{"compound": "antipolar Pbca HfO2 with a cation-site Sn fraction of 6.25% and an uncompensated O-site vacancy fraction of 3.12%", "system": "zero pressure, one Hf30Sn2O62 SQS", "method": "GGA-PBEsol", "remark": "not checked against measurements", "total energy difference with respect to the polar Pca2_1 polymorph [meV per formula unit]": -12.8}
{"compound": "monoclinic (P21/c) Hf0.5Zr0.5O2 with La on 6.25% and Y on 6.25% of cation sites and compensating vacancies on 3.12% of O sites", "system": "zero pressure, one Hf14Zr14La2Y2O62 SQS", "method": "LDA", "remark": "not checked against measurements", "total energy difference with respect to the polar Pca2_1 polymorph [meV per formula unit]": -6.9}
{"compound": "non-polar orthorhombic (Pbcn) HfO2 with Si on 3.12% of the cation sites and uncompensated vacancies on 1.56% of the O sites", "system": "zero pressure, one Hf31SiO63 SQS", "method": "r²SCAN+rVV10", "remark": "not checked against measurements", "total energy difference with respect to the polar Pca2_1 polymorph [meV per formula unit]": 74.0}
{"compound": "monoclinic (P21/c) Hf0.5Zr0.5O2 with La on 3.12% and Ga on 3.12% of cation sites and compensating vacancies on 1.56% of O sites", "system": "zero pressure, one Hf15Zr15LaGaO63 SQS", "method": "HSE06 on r²SCAN+rVV10 geometries", "remark": "not checked against measurements", "total energy difference with respect to the polar Pca2_1 polymorph [meV per formula unit]": -48.9}
{"compound": "monoclinic (P21/c) Hf0.5Zr0.5O2 with Y on 6.25% and Ce on 3.12% of cation sites and compensating vacancies on 1.56% of O sites", "system": "zero pressure, one Zr15Hf14Y2CeO63 SQS", "method": "r²SCAN+rVV10", "remark": "not checked against measurements", "total energy difference with respect to the polar Pca2_1 polymorph [meV per formula unit]": -19.5}
{"compound": "antipolar orthorhombic (Pbca) Hf0.5Zr0.5O2 with Co on 6.25% of the cation sites and compensating vacancies on 3.12% of the O sites", "system": "stress-free, one quasi-random Hf15Zr15Co2O62 cell", "method": "r²SCAN+rVV10", "remark": "not checked against measurements", "total energy difference with respect to the polar Pca2_1 polymorph [meV per formula unit]": -13.9}
{"compound": "P21/c ZrO2 with 3.12% of the cations replaced by Mn, charge-balanced by O vacancies at 1.56% site concentration", "system": "zero pressure, one Zr31MnO63 SQS", "method": "LDA", "remark": "not checked against measurements", "total energy difference with respect to the polar Pca2_1 polymorph [meV per formula unit]": -34.9}
{"compound": "antipolar orthorhombic (Pbca) Hf0.5Zr0.5O2 with Gd on 3.12% of the cation sites and F on 1.56% of the anion sites", "system": "stress-free, one quasi-random Zr16Hf15GdO63F cell", "method": "r²SCAN", "remark": "not checked against measurements", "total energy difference with respect to the polar Pca2_1 polymorph [meV per formula unit]": -11.2}
{"compound": "monoclinic (P21/c) HfO2 with Y on 3.12% and Gd on 3.12% of cation sites and compensating vacancies on 1.56% of O sites", "system": "zero pressure, one Hf30YGdO63 SQS", "method": "HSE06 on r²SCAN+rVV10 geometries", "remark": "not checked against measurements", "total energy difference with respect to the polar Pca2_1 polymorph [meV per formula unit]": -56.0}
{"compound": "antipolar Pbca HfO2 co-doped with 12.5% La and 6.25% Ge on the cation sublattice and charge-compensated by 3.12% vacancies on the O sublattice", "system": "zero pressure, one Hf26La4Ge2O62 SQS", "method": "HSE06 on r²SCAN+rVV10 geometries", "remark": "not checked against measurements; the polar phase is strongly distorted", "total energy difference with respect to the polar Pca2_1 polymorph [meV per formula unit]": 5.2}
{"compound": "antipolar orthorhombic Pbca HfO2 with cation fractions of 6.25% calcium and 6.25% molybdenum", "system": "zero pressure, one Hf28Ca2Mo2O64 SQS", "method": "HSE06 on r²SCAN+rVV10 geometries", "remark": "not checked against measurements", "total energy difference with respect to the polar Pca2_1 polymorph [meV per formula unit]": -7.0}
{"compound": "antipolar Pbca HfO2 co-doped with 3.12% La and 3.12% Sc on the cation sublattice and charge-compensated by 1.56% vacancies on the O sublattice", "system": "zero pressure, one Hf30LaScO63 SQS", "method": "r²SCAN", "remark": "not checked against measurements", "total energy difference with respect to the polar Pca2_1 polymorph [meV per formula unit]": -15.1}